| Crystal | Symmetry | Theory | Computed band gap E_g [eV] | expt. |
|---|---|---|---|---|
| Bi2(SeO3)2(SeO4) | C2/c | DFT-HSE06 | 5.10 | - |
| NaCl-type barium monoxide | - | r2SCAN+rVV10 | 2.28 | band gap 4.0 eV (rocksalt) |